Calculated properties

Within DFT-HSE06, KHgAs (space group No. 194) is found to have a density of 5.71 g/cm³ and an energy above competing phases of -61 meV/atom. Within DFT-r2SCAN, Na5InS4 (space group No. 31) is found to have a density of 2.45 g/cm³ and a cohesive energy of 3.17 eV/atom. Within DFT-r2SCAN, Hf2Ni2H (space group No. 38) is found to have a density of 12.11 g/cm³, a cohesive energy of 5.32 eV/atom and a states at Fermi level of 0.437 per eV per atom. CoRh2O4 (space group Fd-3m) was studied in DFT-r2SCAN, where its density equals 7.11 g/cm³, its energy above competing phases equals 14 meV/atom and its cohesive energy equals 4.86 eV/atom.